We ran r2SCAN+rVV10 on the band of the Si-O stretch of OH bonded to Si (the lower in wavenumber of 2 such; one mode per cell) at the reacting site after the step O-H* + Mo(NtBu)2(NMe2)2 → O-Mo(NtBu)2(NMe2)* + HNMe2 on α-cristobalite SiO2(101) with 4.9 single silanols per nm² (1.6 nm² cell) (remark: not checked against measurements; the product may have lower forms) and found that its infrared intensity (per cell, field normal to the surface) is 34 km/mol.